First-principles data

At the HSE06 ΔSCF on r2SCAN+rVV10 geometries level, a Mo atom (in C8H19MoN2; bonded to H and 2 N, and to O of the surface) of the adsorbed product of the step O-Mo(NtBu)2(NMe2)* → O-MoH(NtBu)2* + MeN=CH2 (earlier: Mo(NtBu)2(NMe2)2 binds at O-H and loses NMe2 as HNMe2) on (101) surface of α-cristobalite SiO2 with a single-silanol density of 4.9 nm⁻² (adsorbed at an areal density of 0.61/nm²) (remark: not checked against measurements; the product may have lower forms; less sure for a transition metal in a compound) shows a core-level Mo 3d5/2 binding-energy shift (relative to Mo bonded to 4 N in gaseous Mo(NtBu)2(NMe2)2) of 0.71 eV.
At the B2GP-PLYP-D3(BJ)//ωB97X-D3(BJ) level, gaseous CH2FCHF2 (name: 1,1,2-trifluoroethane) (remark: not checked against measurements; the ion is at best metastable) shows an adiabatic electron affinity (the anion is in loosely held pieces) of -0.38 eV and an anion vertical detachment energy (the anion is in loosely held pieces) of 4.17 eV.
According to HSE06 on r2SCAN geometries, a Zn atom (neighbours O at 1.88, 1.97 and 2.04 Å; nearest metal Zn at 2.82 Å; 2.09 Å from the defect) at an O vacancy (charge +1; the missing O was bonded to 1 In, 1 Ga and 2 Zn; nearest metals Zn at 2.1 Å, Zn at 2.1 Å, In at 2.5 Å, Ga at 2.9 Å and Ga at 3.2 Å) in non-crystalline In–Ga–Zn oxide with [In]:[Ga]:[Zn] = 3:1:2 (remark: a learned potential made the glass; it may ionize in a larger cell; this form is never the stable one in HSE06) has a net s spin on the atom (in its PAW sphere) of 0.041 electrons, a net p spin on the atom (in its PAW sphere) of 0.035 electrons and a net d spin on the atom (in its PAW sphere) of 0.006 electrons.
According to r²SCAN, an O atom (bonded to 2 In and 1 Ga; 3.46 Å from the defect) at an O vacancy (charge 0; the missing O was bonded to 3 In; nearest metals In at 1.9 Å, In at 1.9 Å, In at 2.0 Å, Ga at 3.5 Å and In at 3.8 Å) in amorphous In-Ga-Zn oxide (In:Ga:Zn = 3:1:1) (remark: not checked against measurements; a learned potential made the glass; with the core hole its sign may differ) has an initial-state O 1s binding-energy shift (relative to its element's mean in the defect-free film) of 0.10 eV and an initial-state O 1s binding-energy shift (relative to the same atom without the defect) of 0.03 eV.
At the PBEsol ΔSCF on r2SCAN+rVV10 geometries level, a C atom (bonded to 3 H and Ga; one of 2 alike) of intact adsorbed GaMe3 on bare Pnma-NiSi(010) (shortest cell edge along b) (adsorbed at an areal density of 0.89/nm²) (remark: not checked against measurements; the thin slab distorts; the surface is metastable, as it has a lower form; at best metastable, as a reacted form is lower) shows a core-level C 1s binding-energy shift (relative to C bonded to 3 H and Ga in gaseous GaMe3, after adding the adsorbate-free surface's work function) of -1.70 eV.
According to PBE0-D3(BJ)//ωB97X-D3(BJ), the gas-phase dissociation Ta(SiH3)F4 → Ta(SiH3)F3 + F (remark: not checked against measurements) has a bond dissociation energy at 0 K of 5.86 eV.
According to r2SCAN + defect scattering theory, Ta in an interstitial position in CoSi2 in Fm-3m, #225 (remark: not checked against measurements) has a residual resistivity in the dilute limit of 8.31 μΩ cm per at.%.
At the RPBE//rev-vdW-DF2 level, the CH3NC(CH3)(O)NCH3/Ru(0001) adsorption system (remark: the same calculation in rev-vdW-DF2 missed its lab check) shows a formation energy (against CH4(g), NH3(g), H2O(g) and H2(g)) of 6.08 eV.